An O atom (bonded to 3 Ga at 1.91 to 1.94 Å) in Ga2O3 (amorphous) (non-defective cell, melt-quench realization 5) was studied in LAK on r2SCAN geometries (remark: such values missed their lab check; a learned potential made the glass), where its C_Q(¹⁷O) equals 5.46 MHz.